transition-state theory on optB88-vdW//r2SCAN+rVV10 predicts that the reaction HfCp(NMe2)3 → C11H22HfN3* + H* (by C-H scission; HfCp(NMe2)3 = (cyclopentadienyl)tris(dimethylamido)hafnium) on clean W(110) surface (at a gas pressure of 10 Pa, in a 1.13 nm² simulation cell) (remark: r2SCAN+rVV10 missed its lab check on sticking probabilities; crowded by its periodic images) has a base-10 logarithm of the reverse rate coefficient in s⁻¹ at 250 °C of 2.9 and a decadic logarithm of the reaction probability per incident molecule at 250 °C of 0.0.
scalar-relativistic LDA predicts that a single gas-phase pair of neutral Ti and Xe atoms (lowest-energy spin-unrestricted solution found) (remark: unlike r2SCAN's) has a net number of unpaired spins at a separation of 0.3 Å of 2, a net number of unpaired spins at a separation of 0.35 Å of 2, a net number of unpaired spins at a separation of 1.5 Å of 2, a net number of unpaired spins at a separation of 1.8 Å of 2 and a net number of unpaired spins at a separation of 2 Å of 2.
DD-r2SCAN gives a Mn_Si center in β-Si₃N₄ (most favourable atomic arrangement for each defect charge) (remark: not checked against measurements) a relaxation volume of the defect with charge 0 of 4.3 Å³.
r2SCAN meta-GGA gives Ag substituted at the Ti position in non-crystalline Ti₄₂Si₈N₅₀ (site-averaged) (remark: a learned potential made the glass) a q_Bader(Ag) of 0.21 e, an Ag Bader volume of 17.2 Å³, a magnetic moment per Ag atom of 0.0 Bohr magnetons and a distance from Ag to its nearest neighbor of 2.24 Å.
optB88-vdW//r2SCAN+rVV10 predicts that the reaction MoCl5 → MoCl4* + Cl* at a full inhibitor layer of hexanethiol (bound by HexSH → C6H13S* + ½ H2; 5.6 per nm²) on bare TiN(100) (1.78 nm² cell) (remark: not checked against measurements; other bonds change too; the inhibitors move aside, over an unknown barrier) has a ΔEr for forming the adsorbed products from the non-interacting reactants of 0.26 eV.
r2SCAN meta-GGA gives an Al_Cu center in cuprite (Cu₂O) a no. of unpaired electrons for defect charge +2 of 0.0, a no. of unpaired electrons for defect charge +1 of 1, a no. of unpaired electrons for defect charge 0 of 0.0 and an Al local moment for q = +1 (PAW sphere) of 0.08 Bohr magnetons.
ωB97X-D3(BJ) predicts that gaseous TiCl (name: titanium monochloride) has an internuclear separation R(Ti–Cl) of 2.263 Å.
ωB97M-V//ωB97X-D3(BJ) predicts that the electron-induced dipolar dissociation of gaseous Si(CF₃)F into F⁻ and rearranged Si(CF₃)⁺ (remark: not checked against measurements) has a thermodynamic threshold energy at 0 K of 9.36 eV.